## BaMgAsH (space group P3m1)
r²SCAN results
bulk modulus −V(∂P/∂V): 37.5 GPa

## tetragonal SrHfO3 (space group I4/mcm)
r²SCAN results
bulk modulus −V(∂P/∂V): 163 GPa

## nickel subsulphide (space group Cmcm, orthorhombic)
r²SCAN results
bulk modulus −V(∂P/∂V): 136 GPa

## BaZrF6 (space group Cmme)
r²SCAN results
bulk modulus −V(∂P/∂V): 60.0 GPa